Simulation summary

1. Ge(110) with one H on each top Ge atom, etch step (*Ge)GeF3 + HF(g) + NH3(g) → *GeH + GeF4(g) + NH3(g) (HF breaking the last Ge-Ge back bond, with NH3 as the proton's relay; once the site has reacted with 2 HF), cell area 1.36 nm²: rev-vdW-DF2//r²SCAN+rVV10 (remark: not checked against measurements) co-adsorption energy of both molecules before reaction (negative if bound) -1.04 eV, reaction energy (from the separated reactants to the separated products) -0.30 eV, reaction energy (from the separated reactants to the adsorbed products, before desorption) -0.68 eV, desorption energy of both gaseous products 0.37 eV
2. SiO2 on the polar faces of 4H-SiC, C atom (bonded to 4 Si at 1.88 Å; 6.4 Å into the 4H-SiC from the interface at the Si face (0001) of 4H-SiC) in a stack: HSE06 ΔSCF (remark: atoms' shifts narrowly missed their lab check; one small model of the interface) core-level C 1s binding-energy shift (relative to the mean line inside the 4H-SiC) -0.03 eV
3. clean (0001) facet of Ru, reaction C4H9S* → C4H9* + S* at a full inhibitor layer of butanethiol (bound by BuSH → C4H9S* + ½ H2; 5.7 per nm²), supercell area of 1.57 nm²: optB88-vdW//r²SCAN+rVV10 (remark: r2SCAN+rVV10 missed its lab check on layers' densities and losses; the products may lie far above their lowest places) reaction energy (to the adsorbed products) 0.22 eV
4. WF₆ on a β-Si₃N₄(0001) substrate with NH₂ and NH areal densities of 6.0 and 6.0 nm⁻², respectively, adsorbed without dissociation, 0.67/nm²: HSE06-D3//r²SCAN+rVV10 (remark: not checked against measurements) adsorption energy (negative if bound) -1.05 eV
5. diamond cubic elemental silicon, K_Si: hybrid DFT (HSE06) (remark: not converged with the cell's size) transition level above valence band (0/-1) 0.89 eV, transition level below conduction band (0/-1) 0.25 eV
6. amorphous WO3 with 4.1 OH per nm² (a model of tungsten's native oxide), full inhibitor layer of (dimethylamino)trimethylsilane (bound by SiMe3(NMe2) + H* → SiC3H9* + C2H7N), 1.46 nm² cell, 2.7 molecules per nm²: r²SCAN+rVV10 (remark: this method missed its lab check on layers' densities and losses; one patch of a glass that a learned potential made; sensitive to the site) mean reaction energy per molecule -0.96 eV, reaction energy of putting back the most weakly held molecule -0.50 eV
7. α-cristobalite SiO₂(101) with 4.9 Q³ silanols/nm², N atom (in C10H29N4Ta; bonded to 2 C and Ta) of reacted Ta(NtBu)(NMe2)3 (turned into C10H29N4Ta (with H2 from the slab, on O)), coverage = 0.61/nm2: r²SCAN ΔSCF on r²SCAN+rVV10 geometries (remark: not checked against measurements; other products may be lower) core-level N 1s binding-energy shift (relative to N bonded to 2 C and Ta in gaseous Ta(NtBu)(NMe2)3) 0.81 eV, initial-state part of the N 1s shift (relative to N bonded to 2 C and Ta in gaseous Ta(NtBu)(NMe2)3) 1.40 eV, final-state (screening) part of the N 1s shift (relative to N bonded to 2 C and Ta in gaseous Ta(NtBu)(NMe2)3) -0.59 eV
8. low-density amorphous InGaZnO₄ (5.53 g/cm³), Ga atom (bonded to 5 O; 3.24 Å from the defect) at interstitial H (charge -1; as a hydroxyl; nearest metals In at 2.5 Å, In at 2.7 Å, Ga at 2.9 Å, In at 3.0 Å and Ga at 3.0 Å): DFT (r2SCAN) (remark: such values missed their lab check; a learned potential made the glass; it may ionize in a larger cell; metals trap two of the electrons, and in HSE06 such forms are almost never as stable as charge +1; the sign means little, as η is near 1) quadrupole coupling C_Q of ⁷¹Ga 5.9 MHz, field-gradient asymmetry η 0.98
9. ordinary Hf–O bond in the vicinity of the interface of amorphous HfO₂ on amorphous InGa₃Zn₂O₈, 3.0 Å into the amorphous HfO2 from interface 1, total charge 0, reaction: among the atoms of Hf-O + HF, a step that breaks O-Hf, O-H, O-Hf, O-Hf, Hf-O, Hf-O and Hf-F and forms Zn-O, O-Hf, O-Hf, O-Hf, O-Hf, O-Hf, O-H, Hf-F, Hf-O, Hf-F and Hf-O: HISS (remark: one path at one site in one model; may include a change elsewhere in the stack; not checked against measurements) reaction energy (final less initial state) 0.05 eV
10. Σ17 [11̄0](223) STGB of an fcc silver bicrystal: RPBE (remark: not checked against measurements; a lower structure may exist) work of separation 0.91 J/m²
11. the reactant complex of the gas-phase abstraction Al(CH3CH(CH3)O)(CH3)2 + CH3 → Al(CH3CH(CH3)O)(CH2)(CH3) + CH4, doublet: r²SCAN-D4//ωB97X-D3(BJ) (remark: not checked against measurements) enthalpy at 298 K relative to the separated reactants -29.8 kJ/mol
12. the gas-phase reaction Ge(OtBu)4 + H2S → Ge(OtBu)3(SH) + tBuOH: r²SCAN-D4//PBE0-D3(BJ) (remark: not checked against measurements) reaction enthalpy at 298 K 3.9 kJ/mol
13. polar orthorhombic HfO₂ with Ti substituting for 9.38% of the cations, at zero stress, single quasirandom Hf₂₉Ti₃O₆₄ supercell without domain walls, tensor axes: 1 long axis, 3 along P (P = 0 in fluorite): DFT (r2SCAN) (remark: not checked against measurements) piezoelectric constant d33 -3.1 pm/V, piezoelectric constant d31 -13.2 pm/V, piezoelectric constant d32 -2.3 pm/V, piezoelectric constant d15 -8.6 pm/V, piezoelectric constant d24 4.9 pm/V, piezoelectric constant d33,f of a clamped film (along c) -5.58 pm/V
14. zinc-blende aluminium arsenide (space group F4̄3m, cubic), Cu_Al, charge state -2, free-carrier scattering neglected: PBEsol (partly with r²SCAN force constants) + T-matrix and Boltzmann transport (remark: the same calculation in r2SCAN missed its lab check on dopants that give free carriers; the defect's scattering is probably a little low) threshold defect concentration (lowering the lattice thermal conductivity at 300 K by 10%) 7e+18 cm⁻³, threshold defect concentration (lowering the lattice thermal conductivity at 300 K by 50%) 1.1e+20 cm⁻³
15. scission of chemisorbed CH₂C into adsorbed CHC and adsorbed H on CsCl-type RuSi(110) with Ru/Si termination: rev-vdW-DF2 (remark: not checked against measurements) reaction energy (each species adsorbed separately) 0.85 eV
16. amorphous indium-gallium oxide (1:1 In:Ga), O atom (bonded to 1 In and 2 Ga at 1.85 to 2.14 Å), non-defective cell, melt-quench realization 4: LAK on r²SCAN geometries (remark: such values missed their lab check; a learned potential made the glass) quadrupole coupling C_Q of ¹⁷O 5.78 MHz